Formula & Space group & Case & Theory & Remark & Result \\
\hline
CdZn4S5 & P3m1 & Pm on Cd's site, site 1a at 0 0 0 & r2SCAN with HSE06 band edges & 4f levels left out & transition level above valence band (+1/0) 2.52 eV; transition level below conduction band (+1/0) 0.05 eV \\
Cd(CH4N2S)2(SCN)2·2H2O & P-1, #2 & point defect In_Cd & DD-RSH-CAM & further charges may be stable & transition level above valence band (+1/-1) 3.94 eV; transition level below conduction band (+1/-1) 2.53 eV \\
pseudowollastonite-type BaGeO3 & C2/c, #15 & point defect N_O, 8f site at (0.11, 0.31, 0.75), most favorable growth conditions for the defect & r2SCAN with HSE06 band edges & further charges may be stable & formation energy with Fermi level at valence band top (charge +2) 1.87 eV; formation energy with Fermi level at valence band top (charge +1) 2.44 eV; formation energy with Fermi level at valence band top (charge 0) 2.88 eV; formation energy with Fermi level at valence band top (charge -1) 5.24 eV \\
Y3ScO6 & R-3, #148 & point defect N_O, site (0.03, 0.21, 0.4), multiplicity 18, Wyckoff letter f & HSE06 & - & zero phonon line (electron capture at charge 0) 3.82 eV; relaxation energy (electron capture at charge 0) 1.09 eV; mean phonon energy (electron capture at charge 0) 54 meV; lower bound on the Huang Rhys factor (electron capture at charge 0) 20.1; classical barrier to nonradiative capture (electron capture at charge 0) 1.71 eV; emission peak if radiative (electron capture at charge 0) 2.73 eV \\
MgO & Fm-3m & Li on Mg's site next to a vacancy of Mg & HSE06 & the host may rearrange around Li_Mg–v_Mg(+1) & binding energy (positive if they attract) (Fermi level at the valence band's top) 1.10 eV \\
Ni0.254Pd0.746 & Fm-3m & random alloy & r2SCAN & - & mixing energy 7.6 meV/atom; interaction parameter 0.040 eV per shared site; net spin moment 0.49 μB/atom; density 11.12 g/cm³; volume above Vegard's law 2.5 % \\
zircon-type HfSiO4 & - & V_Si-H_i pair & HSE06 & - & net spin moment (charge -3) 0 μB \\
Ca4NiO6 & R-3c, #167 & point defect Ca_i & r2SCAN with HSE06 band edges & further charges may be stable & unpaired electrons (charge +2) 0.00; unpaired electrons (charge +1) 1 \\
InGa7N8 & Cm, #8 & point defect C_N, position 2a, x/a = 0.69, y/b = 0, z/c = 0.0 & r2SCAN with HSE06 band edges & further charges may be stable & transition level above valence band (0/-1) 0.75 eV; transition level below conduction band (0/-1) 1.94 eV \\
Cd2ZnSe3 & Imm2, #44 & point defect In_Cd, Δμ at the growth limit of lowest defect ΔHf & r2SCAN+rVV10 with HSE06 band edges & - & formation energy with Fermi level in mid gap -0.31 eV \\
Ba2Pt3O8(111) surface & C2/m, #12 & O-terminated, with PtO beneath, from the bulk band edges & HSE06 & - & electron affinity 2.70 eV \\
Y3Al5O12 & - & B_i migration, garnet, q = +3 & r2SCAN & this method missed its lab check & migration barrier (in all three dimensions) 1.27 eV \\
KNaGeO3(110) surface & Pna21, #33 & Na-terminated, with KO beneath & r2SCAN & - & filled surface states above valence top 0.59 eV; empty surface states below conduction bottom 0.46 eV; tensile surface stress averaged over directions 0.0 N/m \\
ZrP2O7 & Pnnm & O vacancy, site 8h at 0.2 0.93 0.27, in the growth that favours it most & r2SCAN with HSE06 band edges & further charges may be stable; The perfect crystal gains by a distortion that a defect or a carrier set off in another calculation, so it is probably unstable at 0 K, and these numbers are for the undistorted form & formation energy with Fermi level at valence band top (charge +2) -2.79 eV; formation energy with Fermi level at valence band top (charge +1) -1.00 eV; formation energy with Fermi level at valence band top (charge 0) 1.40 eV; formation energy with Fermi level at valence band top (charge -1) 7.12 eV; formation energy with Fermi level at valence band top (charge -2) 12.99 eV; formation energy with Fermi level at valence band top (charge -3) 19.47 eV \\
Mg2HgTe3 & Cc, #9 & point defect F_Te, Wyckoff 4a (0.37, 0.09, 0.12), at the chemical potential limit that most favors the defect & r2SCAN+rVV10 with HSE06 band edges & - & formation energy with Fermi level at valence band top (charge +1) 0.40 eV; formation energy with Fermi level at valence band top (charge -1) 2.82 eV; formation energy with Fermi level at valence band top (charge -2) 5.02 eV; formation energy with Fermi level at valence band top (charge -3) 6.73 eV \\
Rh2CrSn(001) surface & I4/mmm, #139 & terminated by half a layer of CrSn, with 2 Rh beneath & r2SCAN & - & moment within spheres of topmost atoms (Cr) 3.56 μB \\
In2MoO6 & P42/mnm, #136 & point defect V_Mo & r2SCAN with HSE06 band edges & further charges may be stable & transition level above valence band (+4/+3) 0.58 eV; transition level below conduction band (+4/+3) 1.73 eV; transition level above valence band (+3/+1) 1.12 eV; transition level below conduction band (+3/+1) 1.19 eV; transition level above valence band (+1/0) 1.33 eV; transition level below conduction band (+1/0) 0.98 eV \\
Y4Al4O11 & P1, #1 & point defect V_O, position 1a, x/a = 0.22, y/b = 0.84, z/c = 0.71 & DD-RSH-CAM & The perfect crystal gains by a distortion that a defect or a carrier set off in another calculation, so it is probably unstable at 0 K, and these numbers are for the undistorted form & transition level above valence band (+2/+1) 0.45 eV; transition level below conduction band (+2/+1) 2.98 eV; transition level above valence band (+1/0) 0.80 eV; transition level below conduction band (+1/0) 2.63 eV; transition level above valence band (0/-1) 2.55 eV; transition level below conduction band (0/-1) 0.89 eV \\
X1-Y2SiO5 & - & point defect V_Y, site multiplicity 4, Wyckoff letter e, coordinates 0.03 0.13 0.23 & HSE06 & - & transition level above valence band (-2/-3) 1.78 eV; transition level below conduction band (-2/-3) 4.74 eV \\
In8SbAs7 & F-43m & neutral Sb vacancy, Sb-rich & r2SCAN+rVV10 & - & unrelaxed formation energy 3.16 eV \\
Ga2Si2O7 & P21/c, #14 & point defect F_O, site 4e, (x, y, z) = (0.3, 0.51, 0.15), μ limit with the lowest defect E_form & r2SCAN with HSE06 band edges & - & formation energy with Fermi level in mid gap -0.01 eV \\
Sr3CuIrO6 & C2/c & (110) surface, ending in Cu over O, from the bulk band edges & r2SCAN & - & electron affinity 3.45 eV \\
2H-MoS2 & P63/mmc & O on S's site next to W on Mo's site & r2SCAN & - & lowest energy found relative to the nearest pair (charge 0, 3.98 Å apart) 0.06 eV; lowest energy found relative to the nearest pair (charge 0, 4.61 Å apart) 0.06 eV; lowest energy found relative to the nearest pair (charge 0, 5.08 Å apart) 0.07 eV \\
BaGe2O5 & Cmce & interstitial Ba & HSE06 & - & transition level above valence band (+2/+1) 2.36 eV; transition level below conduction band (+2/+1) 1.55 eV; transition level above valence band (+1/0) 2.78 eV; transition level below conduction band (+1/0) 1.13 eV \\